Computed values

## reaction MoCp2Cl2* → MoCp2Cl* + Cl* on Mo(110) precovered with 11.4 Si per nm², 1.75 nm² cell
rev-vdW-DF2 results
remark: this method missed its lab check on clean surfaces' barriers
transition-state energy relative to the gas-phase reactant: -0.94 eV

## reaction (CH3)2NNH2* → N(CH3)2* + NH2* on Ru(0001) precovered with 2.9 tmm per nm², 1.02 nm² cell, tmm: trimethylenemethane
optB88-vdW//rev-vdW-DF2 results
remark: the same calculation in rev-vdW-DF2 missed its lab check on clean surfaces' barriers; any barrier to entering the layer is left out
transition-state energy relative to the gas-phase reactant: -0.06 eV

## reaction HI* → H* + I* on Rh(111) precovered with 1.9 (EtCp) per nm², 1.57 nm² cell
optB88-vdW//rev-vdW-DF2 results
remark: the same calculation in rev-vdW-DF2 missed its lab check on clean surfaces' barriers; any barrier to entering the layer is left out; the saddle is mainly another motion than the bond's breaking
transition-state energy relative to the gas-phase reactant: -0.48 eV

## scission of surface-bound IrH(PF3)4 into surface-bound IrH(PF3)3 and PF3 on Ir(111) predosed with O to 5.0 atoms/nm², 1.61 nm² cell
rev-vdW-DF2 results
remark: this method missed its lab check on clean surfaces' barriers; any barrier to entering the layer is left out; the saddle is mainly another motion than the bond's breaking
transition-state energy relative to the gas-phase reactant: 0.21 eV